Computed values

compound	symmetry	functional	volume [Å³/atom]
NS2	P42nm	MACE-MPA-0+D3(BJ) (machine-learned potential)	19.7